Calculated properties

r²SCAN predicts that neutral antisite P on the Sb sublattice (site 2 of 2) in AsIn$_{4}$P$_{2}$Sb in Cm (32-atom cell, from the pure elements) has a defect formation enthalpy ΔH$_{f}$ of -0.34 eV.

GGA-PBEsol predicts that Co substituting for Pd (site 4 of 4) in Fe2Pd9Bi in P4/mmm (1 in 18) has a substitutional energy of 0.65 eV.